{"compound": "p(2×2)-O/Pt(111) (0.25 ML, fcc hollow)", "system": "C atom (in CO; bonded to O, and to Pt of the surface) of the adsorbed product of the step Ru(dmbd)(CO)3 → Ru(dmbd)(CO)2* + CO* (dmbd = 2,3-dimethylbutadiene), 0.94 nm⁻² coverage", "method": "RPBE ΔSCF on r2SCAN+rVV10 geometries", "remark": "its lab check passed, but had no case like this; the program warned about the relaxation's electronic state; the product may have lower forms", "C 1s core-level binding energy (CLBE, Fermi-level reference, aligned to one measured peak) [eV]": 286.46}